First-principles data

We ran DFT-LDA on a periodic (001) heterostructure of alternating BaTiO3 and BaZrO3 perovskite layers (1 and 1 cation planes in turn, stress-free, space group Pmc21, pseudocubic axes a ≤ b, single domain at 0 K and fixed strain) (remark: the same calculation in r2SCAN+rVV10 missed its lab check; the cell is polar, so this may be a frozen ferroelectric's response) and found that its lowest principal value of the static dielectric constant κ is 29.7, its second-largest eigenvalue of the total (electronic + ionic) dielectric tensor is 37.7 and its largest principal zero-frequency dielectric constant is 57.4.
We ran GGA-PBEsol on randomly placed B atoms on Si sites in CoSi (P213) (12.0 per 100 lattice sites, or 24% of the Si sites, begun with parallel moments) and found that its typical B–B nearest-neighbor distance is 2.66 angstrom, its typical nearest-neighbor distance from B to Si is 2.57 angstrom, its typical nearest-neighbor distance from B to Co is 2.11 angstrom, its typical Si–Si nearest-neighbor distance is 2.63 angstrom, its typical nearest-neighbor distance from Si to Co is 2.24 angstrom and its typical Co–Co nearest-neighbor distance is 2.56 angstrom.
We ran CCSD(T)//ωB97X-D3(BJ) on the gas-phase protolysis MoO2(NH2)Br + NH3 → MoO2(NH2)2 + HBr (remark: the same calculation in ωB97M-V missed its lab check on transition metals' reaction enthalpies) and found that its ΔrH(298 K) is 70.4 kJ mol⁻¹.
When the etch step *Ta + *OH + HF(g) + NH3(g) → *Ta-F + H2O(g) + NH3(g) (HF turning OH into H2O, with NH3 as the proton's relay) on amorphous Ta2O5 with 4.7 OH per nm² (at a site with one Ta that starts bonded to O at 1.88, O at 1.89, O at 1.90, O at 1.91 and O at 2.05 Å, 1.27 nm² cell) is calculated with r2SCAN+rVV10 (remark: one patch of a glass that a learned potential made; the saddle covers only a later part of the step; the surface is metastable, as it has a lower form; charges from the smooth valence density), the Bader charge of the reacting Ta atom at the transition state is 3.02 e, the Bader charge of the reacting O atom at the transition state is -1.28 e, the Bader charge of the reacting F atom at the transition state is -0.69 e and the Bader charge of the reacting N atom at the transition state is -1.29 e.
When an O atom (bonded to 2 In and 2 Ga; 2.84 Å from the defect) at an O vacancy holding two H (charge 0; as two H on metals; the missing O was bonded to 2 In and 1 Zn; nearest metals Zn at 2.0 Å, In at 2.1 Å, Zn at 2.9 Å, In at 3.1 Å and Zn at 3.4 Å) in amorphous phase of In-Ga-Zn-O with 2:1:2 cation stoichiometry is calculated with r²SCAN (remark: not checked against measurements; a learned potential made the glass; includes a lasting rearrangement of the glass; with the core hole its sign may differ), the initial-state chemical shift of the O 1s binding energy from its mean in the defect-free film is 0.64 eV and the initial-state O 1s core-level binding energy shift relative to the same atom in the defect-free structure is -0.15 eV.
We ran r2SCAN+rVV10 on Mo(CO)6 adsorbed on fluorinated bixbyite In2O3(111), with 3.4 bridging F per nm² (coverage 0.56 per nm², intact) and found that its net charge of the adsorbed species by Bader partitioning is -0.01 e and its vacuum energy level shift on adsorption is -0.37 eV.
When the etch step (*O)3SiF + HCl(g) → (*O)2SiClF + *OH (HCl breaking the Si-O back bond) on a-SiO2 with F at an areal density of 4.1 × 10¹⁴ cm⁻² (central Si with r(Si–F) = 1.56 Å and r(Si–O) = 1.61, 1.62, 1.64 Å before reaction, scissile bond 1.64 Å, A_cell = 1.45 nm²) is calculated with transition-state theory on r2SCAN+rVV10 (remark: this method missed its lab check on barriers; one patch of a glass that a learned potential made; one site of one small amorphous model; the surface is metastable, as it has a lower form), the base-10 logarithm of the reaction rate in s⁻¹ per unoccupied site, starting from the gaseous reactant at 1 Torr and 25 °C is -18.9, the base-10 logarithm of the reaction rate in s⁻¹ per unoccupied site, starting from the gaseous reactant at 1 Torr and 250 °C is -9.8, the base-10 logarithm of the reaction rate in s⁻¹ per unoccupied site, starting from the gaseous reactant at 1 Torr and 600 °C is -4.9, the log10 of the forward rate constant (s⁻¹) at 25 °C, starting from the adsorbed reactant is -14.2, the log10 of the forward rate constant (s⁻¹) at 250 °C, starting from the adsorbed reactant is -3.5 and the log10 of the forward rate constant (s⁻¹) at 600 °C, starting from the adsorbed reactant is 2.2.
We ran r2SCAN+rVV10 on a free-standing HfO2 slab (parent phase: polar orthorhombic Pca21, orientation: (100), cation layers: 6) (polarization along c, 1×2 supercell of 51 Å², unpassivated, 2 Lu on Hf sites plus 1 V_O, dopants in the central layers) (remark: not checked against measurements; the doped film is only metastable; the k-mesh can miss a band edge; 4f levels left out) and found that its E_vac − E_VBM at the surface with the higher E_vac is 7.67 eV, its lower of the two faces' vacuum levels minus the valence band edge energy is 7.30 eV, its higher-vacuum-level-side electron affinity is 3.78 eV, its EA (lower-vacuum-level face) is 3.41 eV and its computed bandgap energy (counting any surface states) is 3.89 eV.